Simulation summary

According to RPBE, the Σ3 (112) symmetric tilt grain boundary about the [1-10] axis in CsCl-type NiAl, with Cl substituting for Al (solute coverage 1.24 atoms/nm²) (remark: not checked against measurements) has an energy of segregation from the same kind of site in bulk NiAl to the most stable site (negative if bound) of -0.65 eV.